DFT results

Formula  Space group  Functional  Net magnetic moment [μB per atom]
ZnAg5Pd6  Immm  r2SCAN meta-GGA  0.00